Calculated properties

## isolated neutral Al–Ge diatomic system, lowest-energy state found, classical scattering from the repulsive branch, as a function of c.m. collision energy
scalar-relativistic CCSD(T) results
remark: not checked against measurements
momentum-transport cross section for collisions at 100 eV: 3.10 Å²
momentum-transport cross section for collisions at 300 eV: 1.80 Å²
momentum-transport cross section for collisions at 1000 eV: 0.905 Å²
momentum-transport cross section for collisions at 3000 eV: 0.416 Å²

## Si-N bond breaking in silicon nitride (modeled by the cluster Si(NH2)3-NH2) by H2O with assistance from F⁻ in aqueous solution, 3 added explicit waters, c(etchant) = 1 mol/L, along the associative path
ωB97M-V/SMD//B3LYP-D4 results
remark: this method missed its lab check; the change with temperature is unreliable; ωB97M-V's Si-N barriers are far below those from measured etch rates
ΔG‡(80 °C, largest rise from reactants or any earlier minimum): 104.5 kJ mol⁻¹
log10 of the Eyring rate constant per bond (s⁻¹) at 80 °C and 1 M etchant: -2.6

## gas-phase dissociative ionization e⁻ + SnMe3F → SnMe3⁺ + F + 2 e⁻
r2SCAN-D4//ωB97X-D3(BJ) results
remark: not checked against measurements
thermodynamic threshold (T = 0 K): 11.68 eV

## beta-silicon nitride [P63/m], La_{i} diffusion, path: the lowest for long-range travel along one line, charge +3
r²SCAN results
remark: not checked against measurements
activation energy for migration under hydrostatic strain, volume change -1.5%: 0.259 eV
activation energy for migration under hydrostatic strain, volume change +1.5%: 0.272 eV
activation energy for migration under -2% biaxial strain in the (001) plane: 0.305 eV
activation energy for migration under +2% biaxial strain in the (001) plane: 0.229 eV
diffusion barrier under uniaxial [100] loading, strain -1%: 0.272 eV
diffusion barrier under uniaxial [100] loading, strain +1%: 0.261 eV

## the aqueous cleavage of the Ge-Si bond of GeH2(SiH3)-SiH3 (a cluster model of SiGe) by OH⁻, 3 further explicit waters, etchant at 1 mol/L, direct path with no adduct
ωB97M-V/C-PCM//B3LYP-D4 results
remark: this method missed its lab check; no saddle was found, so a constrained structure stands in for it
ΔG_TS1 vs. isolated reactants (Ge-O forms, Ge-Si breaks, H transfer, 25 °C): 116.8 kJ mol⁻¹

## the gas-phase reaction Pt(MeCp)(CH3)3 → Pt(CH3)2 + cyclo[C(CH3)CHCH(CH3)CHCH]
ωB97M(2)//PBE0-D3(BJ) results
remark: the same calculation in ωB97M-V missed its lab check on main-group barriers
Eyring activation enthalpy at 298 K (single step): 194.7 kJ mol⁻¹

## reaction O2* → 2 O* on Ru/Si-terminated CsCl-type RuSi(110) precovered with 13.4 O per nm², surface cell area 0.97 nm²
r2SCAN+rVV10//rev-vdW-DF2 results
remark: the same calculation in rev-vdW-DF2 missed its lab check on clean surfaces' barriers; the layer has a lower arrangement that the search missed; the surface itself rearranges; the layer rearranges into a higher form than its reference, and a lower one may exist; may include a further rebuilding of the surface; the path may rise further; any barrier to entering the layer is left out; only an estimate, as no saddle converged; the top lies below the separated reactants or products
apparent activation energy relative to the gas-phase reactant: -2.36 eV

## cubic scandia [Ia-3], lithium in an interstitial position (Li_{i}), at the global minimum of its migration energy profile
HSE results
remark: a rival form or path lies close; not checked against measurements
algebraically smallest eigenvalue of P_ij, the elastic dipole tensor, in the +1 charge state with E_F at the valence-band edge (positive if the crystal expands): 3.9 eV
intermediate principal double-force moment of the defect (elastic dipole, positive = expansive), charge +1, Fermi level at the top of the valence band: 4.9 eV
largest eigenvalue of the defect force-dipole tensor at charge +1, with the Fermi level at the valence band edge (positive when the defect expands the lattice): 7.0 eV

## monoclinic HfO2 with a (111) twin boundary
r²SCAN results
remark: not checked against measurements
W_sep (work of separation): 1.89 J/m^2

## WSi2 [I4/mmm], free-standing 0.91 nm thick (110) film, 4 atomic layers, 300 K, current along [1-1-1]
r²SCAN results
remark: not checked against measurements
ballistic conductance divided by width (G_b/W): 6.68 G₀/nm
Sharvin conductance per unit area: 0.569 ×10¹⁵ S/m²
bulk-normalized ballistic conductance per area: 3.74
conductivity normalised by its bulk value at the same constant τ: 1.96

## Si(100)-(2×1), with one H on each dimer atom, etch step (*Si)2(*SiH)SiF + HF(g) + H2O(g) → (*Si)(*SiH)SiF2 + *SiH + H2O(g) (HF breaking the Si-Si back bond, with H2O as the proton's relay), 1.18 nm² cell
ωB97M-V//r2SCAN+rVV10 results
remark: not checked against measurements
co-adsorption energy of both molecules before reaction (negative if bound): -0.86 eV
E_rxn, isolated reactants to isolated products: -0.89 eV
energy of the adsorbed product state with respect to the separated reactants: -1.28 eV
E_des of the gaseous product: 0.39 eV

## bare α-Al2O3(0001), surface O atom (bonded to 3 Al, and to Hf of the adsorbate; 0.1 Å below the adsorbate-free surface's top heavy atom; one of 3 alike) beside intact adsorbed HfCl4, coverage 0.73 per nm²
HSE06 ΔSCF on r2SCAN+rVV10 geometries results
remark: its lab check passed, but had no case like this; at best metastable, as a reacted form is lower
O 1s core ionization energy (relative to the vacuum level of the surface with no adsorbate, calibrated using one experimental peak): 536.41 eV
O 1s binding energy shift relative to the substrate peak: 1.18 eV